{"formula": "TiSrSb2", "sg": "#166", "xc": "HSE06", "calculated band gap [eV]": 0.00}